Calculations on ScPSe2S2 (space group P-1, no. 2) with r2SCAN+rVV10 yield an elastic stiffness constant C11 of 87.5 GPa, an elastic stiffness constant C12 of 9.3 GPa, an elastic stiffness constant C13 of 12.6 GPa, an elastic stiffness constant C22 of 69.7 GPa, an elastic stiffness constant C23 of 10.2 GPa and an elastic stiffness constant C33 of 26.3 GPa.
Calculations on MnGe(BO3)2 (space group R-3) with r2SCAN+U yield a bandgap pressure coefficient αP of 10.2 meV/GPa, a calculated V(dE_g/dV) of -1.63 eV, a calculated dE_g^dir/d ln V of -1.63 eV, a volume dependence of the magnetic moment, ∂ln m/∂ln V of 0.03 and an incompressibility K of 159 GPa.
With r2SCAN+U, we obtain for ULiNaF6 (space group P42nm, no. 102) a ⟨q_Bader⟩(Na) of 0.90 e, a ⟨q_Bader⟩(Li) of 0.93 e, a ⟨q_Bader⟩(U) of 2.85 e and a ⟨q_Bader⟩(F) of -0.78 e.
With r2SCAN shifted to the HSE06 gap, we obtain for Cs2Sr2C3O9 (space group I213, no. 199) a photon energy hν at the 10 per micron onset of direct absorption of 7.81 eV, a coefficient of direct absorption for 589 nm light of 0.00 per μm and an ideal solar cell efficiency for a 0.5 μm thick absorber with direct absorption only of 0.0 %.